First-principles data

| compound | space group | case | method | surface energy per unit area [J m⁻²] |
|---|---|---|---|---|
| Ag16Cu8RuO4(PO4)7(011) surface | P1 | - | r2SCAN meta-GGA | 0.47 |
| Zn5SeS4(100) surface | I-4 | - | r2SCAN+rVV10 | 0.85 |
| Fe13Ir3(211) surface | P4/mmm | - | r2SCAN meta-GGA | 2.69 |
| BaAs2O6 | C2/c | (110) surface | r2SCAN meta-GGA | 0.50 |